{"formula": "reaction Mo((CH3)3CN)2(N(CH3)2)2* → Mo((CH3)3CN)2(CH3NCH2)(N(CH3)2)* + H* on Si-terminated tetragonal MoSi2(112) precovered with 2.4 N(CH3)2 per nm²", "case": "slab area 1.65 × 10⁻¹⁴ cm² per cell", "xc": "harmonic transition-state theory on RPBE//rev-vdW-DF2", "remark": "may be too fast, as any rise to the separated fragments isn't counted; the reactant is unbound in this method, so this means little", "log10 of the forward rate constant in s⁻¹ (200 °C)": -15.2, "log10 of the forward rate constant in s⁻¹ (300 °C)": -10.6, "log10 of the forward rate constant in s⁻¹ (400 °C)": -7.3}
{"formula": "V2N (divanadium nitride)", "sg": "P-31m", "case": "Fe impurity, Δμi ≤ 0 and vacancy E_f ≥ 0 as the only bounds on the rich limits, no limits from other compounds", "xc": "DFT-r2SCAN", "remark": "not checked against measurements", "equilibrium activation energy of diffusion as an interstitial, from its most stable site (V-rich) [eV]": 3.74, "equilibrium activation energy of diffusion as an interstitial, from its most stable site (N-rich) [eV]": 5.38}
{"formula": "CH2F2 precursor or reactant on an unpassivated monoclinic HfO2(-111) surface", "case": "coverage 0.76 × 10¹⁴ cm⁻², molecular state", "xc": "r2SCAN+rVV10", "net Bader charge on the adsorbate [e]": -0.02, "vacuum level shift on adsorption [eV]": -0.57}
{"formula": "α-cristobalite SiO2(101) slab with single (Q3) silanols at a coverage of 4.9 nm⁻²", "case": "C atom (in a molecule with no bond to the surface; bonded to 3 H and N; one of 4 alike) of intact adsorbed SiH2(NMe2)2, surface coverage 0.61 nm⁻²", "xc": "r2SCAN on r2SCAN+rVV10 geometries", "Bader charge of C (ground state) [e]": 0.32, "Bader charge of C (with the core hole, counting its charge) [e]": -0.77, "adsorbate's gain of Bader electrons with the core hole (which overstates the charge transfer)": 0.06, "range of the initial-state C 1s shifts over the like atoms (highest less lowest) [eV]": 0.18}
{"formula": "GaN(0001), with NH2 on three in four of the top Ga atoms and NH3 on the rest, after replacing 5.7 NH2 per nm² by Br", "case": "reaction NH2(surface) + 1/2 Br2(g) → Br(surface) + 1/2 N2(g) + H2(g), 1.05 nm² cell", "xc": "r2SCAN+rVV10", "remark": "not checked against measurements; a rebuilt layer, which a real surface needn't reach; the polar slab has an unscreened field", "mean reaction energy (from zero up to this coverage) [eV]": -0.49}
{"formula": "amorphous HfO2 on an amorphous InGaZnO4 substrate", "case": "O atom (bonded to 1 H at 0.97 Å, 1 Zn at 2.01 Å and 1 In at 2.10 Å; bonded to the added H; 6.7 Å into the amorphous InGaZnO4 from the interface) at interstitial H (charge +1; 6.8 Å into the amorphous InGaZnO4 from the interface) in a stack", "xc": "PBEsol ΔSCF on HSE06 geometries", "remark": "atoms' shifts narrowly missed their lab check; one small model of the interface", "core-level O 1s binding-energy shift (relative to the mean line inside the amorphous InGaZnO4 without the defect) [eV]": 1.20, "initial-state part of the O 1s shift (relative to the mean line inside the amorphous InGaZnO4 without the defect) [eV]": 0.62, "final-state (screening) part of the O 1s shift (relative to the mean line inside the amorphous InGaZnO4 without the defect) [eV]": 0.58}
{"formula": "Rh(acac)(CO)2(a) → Rh(CH3C(O)CHC(CH2)O)(CO)2(a) + H(a) over Rh(211) with 5.6 nm⁻² of preadsorbed CH3", "case": "1.78 nm² cell, acac: acetylacetonate", "xc": "harmonic transition-state theory on r2SCAN+rVV10//rev-vdW-DF2", "remark": "the same calculation in rev-vdW-DF2 missed its lab check on clean surfaces' barriers; the slab's lower magnetic state isn't used; may be too fast, as any rise to the separated fragments isn't counted", "log10 of the forward rate constant in s⁻¹ (200 °C)": 8.9, "log10 of the forward rate constant in s⁻¹ (300 °C)": 9.5, "log10 of the forward rate constant in s⁻¹ (400 °C)": 9.9, "log10 of the reaction probability per collision from the gas (300 °C, if the layer doesn't block it)": 0.0}
{"formula": "o-Hf0.5Zr0.5O2 (Pca2₁, polar) with 3.12% of O sites vacant and uncompensated", "case": "-2% biaxially strained (001) film, disorder represented by a single Hf16Zr16O62 SQS, concerted polarization flip along the tetragonal pathway", "xc": "DFT-r2SCAN", "remark": "the same calculation in r2SCAN+rVV10 missed its lab check; real films switch at far lower fields", "intrinsic coercive field from the path's steepest slope (forward) [MV/cm]": 15.4, "intrinsic coercive field from the path's steepest slope (backward) [MV/cm]": 14.7}